| compound | system | functional | remark | formation energy with H₂(g) as the reference state [eV] | change in adsorbate binding energy from the clean surface (positive = weakened, negative = strengthened) [eV] |
|---|---|---|---|---|---|
| atomic H adsorbed on Ru/Si-terminated CsCl-type RuSi(110) precovered with 6.2 P per nm² | 0.97 nm² cell | r²SCAN+rVV10//rev-vdW-DF2 | the same calculation in rev-vdW-DF2 missed its lab check on clean surfaces | -0.10 | 0.17 |